Task: estimate the DFT-PBE result for monoclinic Pt$_{3}$NiGe$_{2}$Si$_{2}$ [Pm, no. 6] (-0.8% isotropic strain within the (010) plane).
Answer: longest distance from Ge to its first shell of neighbours 2.865 Å and strain normal to the (010) plane 0.991 %

Q: What does DFT-r2SCAN give for monoclinic SnGe$_{2}$Si$_{2}$ [Cm, no. 8] (+0.5% isotropic strain within the (001) plane)?
A: The longest distance from Ge to its first shell of neighbours is 2.639 Å and the strain normal to the (001) plane is -0.312 %.

Q: What does DFT-PBEsol give for monoclinic TiNbGe$_{2}$Si$_{2}$ [C2, no. 5] (+0.5% strain applied along the [100] axis)?
A: The longest distance from Ge to its first shell of neighbours is 3.287 Å and the mean transverse strain is -0.081 %.

Q: What does rev-vdW-DF2 give for Ge2SSe [Pmn21] (-3% biaxial strain in the (010) plane)?
A: The longest distance from Ge to its first shell of neighbours is 2.623 Å and the strain normal to the (010) plane is 0.945 %.

Task: estimate the DFT-PBE result for WMoGeSi3 [Amm2].
Answer: longest distance from Ge to its first shell of neighbours 2.675 Å

Task: estimate the DFT-r2SCAN result for orthorhombic SnSi$_{3}$C$_{2}$Ge$_{2}$ [Pmm2, no. 25] (+2% isotropic strain within the (001) plane).
Answer: longest distance from Ge to its first shell of neighbours 2.434 Å and strain normal to the (001) plane -1.513 %

Q: What does r2SCAN+rVV10 give for monoclinic SnGe$_{4}$SeTe$_{4}$ [Cm, no. 8] (-2% isotropic strain within the (100) plane)?
A: The longest distance from Ge to its first shell of neighbours is 3.143 Å and the strain normal to the (100) plane is 2.006 %.

Task: estimate the DFT-PBE result for SiGeN2O [Cc] (+1% uniaxial strain along [100]).
Answer: longest distance from Ge to its first shell of neighbours 1.849 Å and mean transverse strain -0.229 %

Task: estimate the DFT-PBE result for orthorhombic Pt$_{2}$GeSi [Pmn2$_{1}$, no. 31] (+1% isotropic strain within the (010) plane).
Answer: longest distance from Ge to its first shell of neighbours 2.998 Å and strain normal to the (010) plane -1.127 %

Task: estimate the DFT-PBEsol result for orthorhombic GeSi$_{3}$O$_{8}$ [Immm, no. 71] (-1.5% isotropic strain within the (001) plane).
Answer: longest distance from Ge to its first shell of neighbours 1.888 Å and strain normal to the (001) plane 0.467 %

Task: estimate the DFT (LDA) result for monoclinic Sn$_{2}$HfGeSi$_{2}$N$_{8}$ [Pm, no. 6] (+0.8% isotropic strain within the (001) plane).
Answer: longest distance from Ge to its first shell of neighbours 1.908 Å and strain normal to the (001) plane -0.627 %

Task: estimate the DFT-PBE result for orthorhombic PdIr$_{3}$GeSi [Pmma, no. 51] (6 GPa).
Answer: longest distance from Ge to its first shell of neighbours 2.787 Å and change in volume -2.526 %